formula; space group; method; net magnetic moment μ [μB/atom]
Ti9C7Bi2; P-3m1; r2SCAN; 0.00